Simulation summary

According to r²SCAN, MnFeAl2 (space group P4/mmm) has a g(E_F) of 0.46 per eV per atom.
At the r²SCAN level, La2Zn2Ge (space group C2/m) shows a g(E_F) of 0.65 per eV per atom.
At the r²SCAN level, LaPt2As2 (space group P4/nmm) shows a g(E_F) of 0.26 per eV per atom.
According to r2SCAN+rVV10, Tl2MnSb2S6 (space group C2/m) has a g(E_F) of 0.40 per eV per atom.
At the r²SCAN level, Nb4VMo5 (space group P4/mmm) shows a g(E_F) of 0.58 per eV per atom.
According to r²SCAN, Y6MgZn5 (space group Immm) has a g(E_F) of 0.87 per eV per atom.
According to r²SCAN, Mg2Pd8Al (space group C2/m) has a g(E_F) of 0.30 per eV per atom.
At the r²SCAN level, ScZnGe (space group Pnma) shows a g(E_F) of 0.60 per eV per atom.
According to r²SCAN, Sr2MgPd4Sn3 (space group P-4m2) has a g(E_F) of 0.52 per eV per atom.
At the r²SCAN level, SrMgCu2 (space group Pmmn) shows a g(E_F) of 0.46 per eV per atom.
At the r²SCAN level, LaAu2Zn3 (space group P6/mmm) shows a g(E_F) of 0.52 per eV per atom.
At the r²SCAN level, Cr21Fe2C6 (space group Fm-3m) shows a g(E_F) of 0.61 per eV per atom.
According to r²SCAN, V3WRu2 (space group P4/mmm) has a g(E_F) of 0.73 per eV per atom.
At the r²SCAN level, BaCaGa4 (space group Immm) shows a g(E_F) of 0.42 per eV per atom.
At the r²SCAN level, CaPdAuGa2 (space group I-4m2) shows a g(E_F) of 0.40 per eV per atom.
According to r²SCAN, Ca4Pd2Au3 (space group P-3m1) has a g(E_F) of 0.36 per eV per atom.
At the r²SCAN level, Y2RuRhGe2 (space group Pmc2_1) shows a g(E_F) of 0.47 per eV per atom.
At the r²SCAN level, SrNiZnGa (space group R3m) shows a g(E_F) of 0.46 per eV per atom.
At the r²SCAN level, Ni2Nb9S6 (space group P-62m) shows a g(E_F) of 0.39 per eV per atom.
According to r2SCAN+rVV10, Ba2ScSnTe5 (space group Cmc2_1) has a g(E_F) of 0.29 per eV per atom.
At the r²SCAN level, CaLa2Cu (space group P4/mmm) shows a g(E_F) of 0.89 per eV per atom.
At the r²SCAN level, Zr5Ga2Se2 (space group Cmce) shows a g(E_F) of 0.35 per eV per atom.
According to r²SCAN, TiFeGe (space group I4/mmm) has a g(E_F) of 0.55 per eV per atom.
According to r²SCAN, Mg3Pt12Cu (space group P4/mmm) has a g(E_F) of 0.84 per eV per atom.